* the reaction Ru(C2H5)Cp(CO)2* + O* → Ru(C2H4)Cp(CO)2* + OH* on Ru(0001): rev-vdW-DF2 (remark: this method puts whole depositions too far uphill) reaction energy at infinite separation of the adsorbed species -0.80 eV
* H-transfer step from adsorbed N(CH3)2 to the Mo(110) surface, N(CH3)2* → CH3NCH2* + H*: rev-vdW-DF2 (remark: not checked against measurements) reaction energy at infinite separation of the adsorbed species -0.80 eV